DFT results

At the HSE06 level, K2MnCl4Br2 [I4/mmm] (+2.4% biaxial strain in the (001) plane) shows a lattice constant a of 7.273 Å, a lattice constant c of 9.879 Å, a density of 2.763 g/cm³, a mean distance to the nearest neighbour of 2.606 Å, a shortest distance from K to its first shell of neighbours of 3.578 Å and a longest distance from K to its first shell of neighbours of 3.636 Å.